DFT results

1. Li2(BF4)F [I41/amd]: r2SCAN meta-GGA net spin moment 0.0 μB/atom
2. Rb4LiFe2O8 [Pmn21]: r2SCAN+U (remark: the magnetic order is undecided) net spin moment 0.3 μB/atom